DFT results

At the HSE level, the MgLiFrTe₂(100) surface [I4̄m2] (13.9 Å thick film) shows a theoretical band gap Eg of 2.60 eV.

At the HSE level, the (11-20) surface of SrFeO6I [P312] (10.4 Å film) (remark: not the ground state; doubtful: two programs disagree under PBEsol) shows a theoretical band gap Eg of 2.40 eV.

At the r²SCAN+rVV10 level, Mo₂W₂Cr₂VTa [P4̄m2] shows a theoretical band gap Eg of 0.00 eV.

At the GLLB-SC level, a sheet of ZrTeS4 [C2/m] (2 layers) shows a theoretical band gap Eg of 1.98 eV.

At the HISS level, a 2D form of InGeS₃ [C2/m] (2 layers thick) shows a theoretical band gap Eg of 1.93 eV.

At the GGA-PBEsol level, AlCu₃Ni₄ [I4/mmm] shows a theoretical band gap Eg of 0.00 eV.

At the HSE level, In₈AsP₂Sb₅ [Cm] shows a theoretical band gap Eg of 0.00 eV.

According to HISS, the ScYO₄(010) surface [Cm] (8.9 Å thick film) has a theoretical band gap Eg of 4.63 eV.